Simulation summary

| formula | symmetry | theory | remark | E_f [eV per atom] |
|---|---|---|---|---|
| Sn5C4O | R-3m, No. 166 | optB88-vdW | doubtful: it includes the strain energy of another functional's geometry | 0.7 |
| Fe2As2N3Br3 | P1, No. 1 | rVV10 | - | 0.0 |
| In5Al2Sb7 | I-4m2, No. 119 | PET-OMat-S (machine-learned potential) | - | -0.1 |
| Mn7Ge | Fm-3m | GGA-PBEsol | doubtful | 0.0 |